{"compound": "Ga8N3As4Sb", "space_group": "P3m1", "system": "Si substituting for As (SiAs) (site 2 of 4), x_Si = 8.33%", "method": "MGGAC", "near-Fermi-level density of states (DOS, window half-width ≈ 0.4 eV) [states/eV per atom]": 0.096}
{"compound": "Ir2RhGa6", "space_group": "P-3m1", "method": "HSE06 hybrid DFT", "near-Fermi-level density of states (DOS, window half-width ≈ 0.4 eV) [states/eV per atom]": 0.357}
{"compound": "MgCo", "space_group": "Fd-3m", "system": "Mn substituting for Co (MnCo) (site 1 of 2), substituted fraction x = 1/12", "method": "TASK", "near-Fermi-level density of states (DOS, window half-width ≈ 0.4 eV) [states/eV per atom]": 0.686, "near-EF spin polarization [%]": -51.23, "largest local magnetic moment (spin contribution) [μB]": 3.214}
{"compound": "W2MoVTe8", "space_group": "Imm2", "method": "r2SCAN+rVV10", "near-Fermi-level density of states (DOS, window half-width ≈ 0.4 eV) [states/eV per atom]": 0.335, "near-EF spin polarization [%]": -12.50, "largest local magnetic moment (spin contribution) [μB]": 1.245}
{"compound": "Co2Zr3Si4", "space_group": "C2/m", "system": "Hf substituting for Zr (8-fold site), 16.7% Hf", "method": "DFT (PBEsol)", "near-Fermi-level density of states (DOS, window half-width ≈ 0.4 eV) [states/eV per atom]": 0.603}
{"compound": "Mg4Hf4CuAg3Zn4", "space_group": "P-43m", "method": "r2SCAN meta-GGA", "remark": "doubtful", "near-Fermi-level density of states (DOS, window half-width ≈ 0.4 eV) [states/eV per atom]": 0.360}
{"compound": "YFe4Si2", "space_group": "P4_2/mnm", "method": "DFT (PBEsol)", "near-Fermi-level density of states (DOS, window half-width ≈ 0.4 eV) [states/eV per atom]": 0.879, "near-EF spin polarization [%]": -13.58, "largest local magnetic moment (spin contribution) [μB]": 0.945}
{"compound": "hexagonal ZrO", "space_group": "P-62m", "system": "Sc substituting for Zr (ScZr) (6-fold site), x_Sc = 16.7%", "method": "HSE06 hybrid DFT", "near-Fermi-level density of states (DOS, window half-width ≈ 0.4 eV) [states/eV per atom]": 0.234}
{"compound": "Hf4AlC2Se", "space_group": "P-6m2", "system": "neutral Al vacancy defect (VAl), 32-site supercell", "method": "r2SCAN meta-GGA", "near-Fermi-level density of states (DOS, window half-width ≈ 0.4 eV) [states/eV per atom]": 0.294}
{"compound": "Nb3S", "space_group": "C2", "system": "Zr substituting for Nb (ZrNb) (4-fold site), substituted fraction x = 1/24", "method": "vdW-DF-C09", "near-Fermi-level density of states (DOS, window half-width ≈ 0.4 eV) [states/eV per atom]": 0.672}
{"compound": "Au5In5Sn2Bi3", "space_group": "R3m", "method": "r2SCAN meta-GGA", "near-Fermi-level density of states (DOS, window half-width ≈ 0.4 eV) [states/eV per atom]": 0.390}
{"compound": "NiSe2", "space_group": "I4_1/amd", "system": "Pt substituting for Ni (PtNi), substituted fraction x = 1/8", "method": "DFT (PBEsol)", "near-Fermi-level density of states (DOS, window half-width ≈ 0.4 eV) [states/eV per atom]": 0.479}
{"compound": "Ca2IrInN", "space_group": "P4/mmm", "system": "Ge substituting for In (GeIn), substituted fraction x = 1/6", "method": "r2SCAN+SOC", "near-Fermi-level density of states (DOS, window half-width ≈ 0.4 eV) [states/eV per atom]": 0.457}
{"compound": "TaNb3W2C3", "space_group": "P3m1", "system": "neutral W-on-Nb antisite (WNb) (site 3 of 3), 36-site supercell", "method": "HSE06 hybrid DFT", "near-Fermi-level density of states (DOS, window half-width ≈ 0.4 eV) [states/eV per atom]": 0.313}
{"compound": "NbReS4", "space_group": "P-1", "system": "vanadium substituting for Nb, substituted fraction x = 1/6", "method": "HSE06+D3(BJ)", "remark": "doubtful: the cells may differ in a second way, such as a distortion that only some of them made, so their differences needn't come from the stated change", "near-Fermi-level density of states (DOS, window half-width ≈ 0.4 eV) [states/eV per atom]": 0.118}
{"compound": "MgTi2Rh3", "space_group": "P4/mmm", "system": "neutral Ti vacancy defect (VTi), 24-site supercell", "method": "r2SCAN+rVV10", "near-Fermi-level density of states (DOS, window half-width ≈ 0.4 eV) [states/eV per atom]": 0.429}
{"compound": "Pd9ZnBi2", "space_group": "P4/mmm", "method": "r2SCAN meta-GGA", "near-Fermi-level density of states (DOS, window half-width ≈ 0.4 eV) [states/eV per atom]": 0.469}
{"compound": "K2BaPtO4", "space_group": "I-4m2", "method": "LAK", "near-Fermi-level density of states (DOS, window half-width ≈ 0.4 eV) [states/eV per atom]": 0.911}
{"compound": "Ti3Rh4Pd", "space_group": "P4/mmm", "method": "WC", "remark": "doubtful: the average over energy may be far from the value at the Fermi level itself, and can even change the other way", "near-Fermi-level density of states (DOS, window half-width ≈ 0.4 eV) [states/eV per atom]": 0.648}
{"compound": "LaRh2PtB", "space_group": "P2/m", "system": "Hf substituting for La, 1 in 6", "method": "r2SCAN meta-GGA", "near-Fermi-level density of states (DOS, window half-width ≈ 0.4 eV) [states/eV per atom]": 0.297}
{"compound": "Sb3Se2S", "space_group": "P1", "method": "r2SCAN+D3(BJ)", "near-Fermi-level density of states (DOS, window half-width ≈ 0.4 eV) [states/eV per atom]": 0.126}
{"compound": "Mg2RhCoSb2", "space_group": "C2/c", "method": "DFT (PBEsol)", "near-Fermi-level density of states (DOS, window half-width ≈ 0.4 eV) [states/eV per atom]": 0.570, "near-EF spin polarization [%]": -2.33, "largest local magnetic moment (spin contribution) [μB]": 0.830}
{"compound": "Rh2ZnSn4", "space_group": "R-3m", "method": "r2SCAN meta-GGA", "near-Fermi-level density of states (DOS, window half-width ≈ 0.4 eV) [states/eV per atom]": 0.409}
{"compound": "MoRh2", "space_group": "Pnma", "system": "Pt substituting for Rh (PtRh) (site 1 of 2), substituted fraction x = 1/16", "method": "r2SCAN meta-GGA", "near-Fermi-level density of states (DOS, window half-width ≈ 0.4 eV) [states/eV per atom]": 0.671}
{"compound": "V4MnAl", "space_group": "P4/mmm", "system": "Ti substituting for vanadium (Ti_V) (next to 4 Al, 1 Mn and 9 V), substituted fraction x = 1/16", "method": "HSE06 hybrid DFT", "near-Fermi-level density of states (DOS, window half-width ≈ 0.4 eV) [states/eV per atom]": 0.670}
{"compound": "Y2PtCu4Ga3", "space_group": "P-4m2", "system": "Zr substituting for Y (ZrY), substituted fraction x = 1/8", "method": "DFT (PBEsol)", "near-Fermi-level density of states (DOS, window half-width ≈ 0.4 eV) [states/eV per atom]": 0.537}
{"compound": "Heusler NbRu2Al", "system": "Ge substituting for Al (GeAl), substituted fraction x = 1/8", "method": "r2SCAN-L", "near-Fermi-level density of states (DOS, window half-width ≈ 0.4 eV) [states/eV per atom]": 0.332}
{"compound": "Hf4CN", "space_group": "I-4m2", "method": "DFT (PBEsol)", "near-Fermi-level density of states (DOS, window half-width ≈ 0.4 eV) [states/eV per atom]": 0.461}
{"compound": "Y2Rh3Ge", "space_group": "R-3m", "system": "Ga substituting for Ge (GaGe), substituted fraction x = 1/4", "method": "r2SCAN+SOC", "near-Fermi-level density of states (DOS, window half-width ≈ 0.4 eV) [states/eV per atom]": 0.514}
{"compound": "La2Zn3Ga4Sn", "space_group": "C222", "system": "Li substituting for Ga (LiGa) (site 2 of 3), substituted fraction x = 1/12", "method": "DFT (PBEsol)", "near-Fermi-level density of states (DOS, window half-width ≈ 0.4 eV) [states/eV per atom]": 0.326}
{"compound": "L12 Ni3Ge", "space_group": "Pm-3m", "method": "optB88-vdW", "near-Fermi-level density of states (DOS, window half-width ≈ 0.4 eV) [states/eV per atom]": 0.674}
{"compound": "ordered Zr0.5Ti0.5Se2", "space_group": "P2/m", "system": "Bi substituting for Zr (BiZr), substituted fraction x = 1/4", "method": "r2SCAN+D3(BJ)", "near-Fermi-level density of states (DOS, window half-width ≈ 0.4 eV) [states/eV per atom]": 0.274}